First-principles data

Sn2Al (space group I4/mmm), -3% uniaxial strain along [110] by SevenNet-l3i5 (machine-learned potential) → atomic volume 24.2 A^3/atom
LaAsTe (space group Pnma), +3.6% biaxial strain parallel to (001), zero out-of-plane strain by PBE+D3(BJ) → calculated energy gap 0.00 eV
CaMgF$_{4}$ (space group P4/mmm), biaxial ε$_{∥}$ = -1%, (100) plane by WC → calculated lowest direct bandgap 6.200 eV
Mn$_{2}$GaAl (space group Pmmm), ferromagnetic by RPBE → atomic volume 13.8 A^3/atom